Simulation summary

Task: estimate the r²SCAN result for Ag9Ge2O8I (space group C2/m).
Answer: formation energy -0.67 eV atom⁻¹

Task: estimate the HSE result for Bi2GaAlO6 (space group Pm).
Answer: theoretical band-gap energy 3.22 eV

Task: estimate the r2SCAN+rVV10 result for AuPClF3 (space group P21/m).
Answer: magnetic moment per atom 0.00 μB/atom

Q: What does evGW0 give for Na2LiAlP2 (space group P-4m2)?
A: The theoretical band-gap energy is 2.51 eV.

Task: estimate the r2SCAN+rVV10 result for Na5Cu2Cl8 (space group Immm).
Answer: magnetic moment per atom 0.07 μB/atom

Q: What does HSE give for Cs2YbCl4 (space group I4/mmm)?
A: The theoretical Eg (direct) is 2.83 eV.

Q: What does GGA-PBE give for Ti3SbH2 (space group P42/mmc)?
A: The formation energy is -0.48 eV atom⁻¹.

Q: What does r2SCAN+U give for Li3CrF6 (space group R3)?
A: The volume per atom is 9.7 Å³ per atom.

Task: estimate the r2SCAN+rVV10 result for CsCuAu2S2 (space group C2/m).
Answer: magnetic moment per atom 0.00 μB/atom

Q: What does r2SCAN+U give for Pb2FeReO6 (space group P4/mmm)?
A: The ρ is 9.96 g/cm3 and the DOS at EF is 0.52 per eV per atom.

Task: estimate the r²SCAN result for Li7PbBi (space group P3m1) (no spin).
Answer: formation energy -0.47 eV atom⁻¹

Task: estimate the r²SCAN result for CaB2C2 (space group P4/mbm).
Answer: magnetic moment per atom 0.00 μB/atom